compound  symmetry  theory  result
BaCrPu2N4  Cmcm, orthorhombic  r²SCAN  Js 1.10 T; spin polarization of the density of states at the Fermi level 97 %
MnAu7  Fm-3m, cubic  HSE06  computed energy band gap 0.00 eV
BaCu2Si  R-3m, rhombohedral  r²SCAN  G 29.8 GPa; Young's modulus 77.4 GPa; Poisson's ratio 0.30; mass per unit volume 5.72 g/cm3; bulk modulus −V(∂P/∂V) 63.0 GPa; elastic anisotropy (universal index) 3.1
NiPt5Te12  C2/m, monoclinic  r2SCAN+rVV10  mean Bader atomic volume of nickel 12.6 Å^3; mean Bader atomic volume of platinum 20.6 Å^3; mean Bader atomic volume of tellurium 29.1 Å^3